trigonal Ba6PdGe14Si9O54 (No. 143)
functional: r2SCAN meta-GGA
volume: 13.7 A^3/atom

α-AgSbS2 (C2/c)
functional: HSE06 hybrid DFT
computed energy band gap: 1.99 eV
measured: band gap = 1.7 eV (miargyrite)

cubic Co23B6 (No. 225)
functional: r2SCAN meta-GGA
magnetic moment: 1.19 μ_B/atom

BiSnTe3 (R3m)
functional: r²SCAN+rVV10
volume: 33.2 A^3/atom

orthorhombic LiZn2GaO4 (No. 31)
functional: r2SCAN meta-GGA
computed energy band gap: 2.47 eV

Hf2ZrTi2Os5Ir5Al5 (C2), (201) surface
functional: r2SCAN meta-GGA
surface energy: 2.71 J/m²

Ta2O5 (C2/m)
functional: DFT (PBEsol)
D_calc: 5.81 g/cm3
decomposition energy ΔEd (compound minus competing phases): 61 meV/atom
measured: Ta2O5 (phase not stated): density = 8.2 g/cm³ (printed as specific gravity)

trigonal Mn4Se3Br2 (No. 164)
functional: r²SCAN+rVV10
volume: 24.1 A^3/atom